formula	symmetry	case	theory	remark	result
quartz (SiO2)	P3_221	N_i, charge 0, C1 symmetry, local vibrational mode: the only one, mainly a stretch of O-N	RPBE at r2SCAN's lattice	its lab check passed, but had no case like this; may lie within the host's longitudinal optical band	harmonic wavenumber 1252 cm-1
Si(001)-(2×1):H surface (termination intact outside the sites involved)	-	band of the antisymmetric deformation of SiH3 bonded to Ge (mixed with the antisymmetric deformation of SiH3 bonded to Si; 2 modes per cell) at the reacting site after the step Si2H6(g) → SiH3* + SiH3* (at the two atoms of one dimer (bare Si and bare Ge)), simulation cell of 2.4 nm²	PBEsol	the product may have lower forms	harmonic wavenumber (intensity-weighted mean) 888 cm-1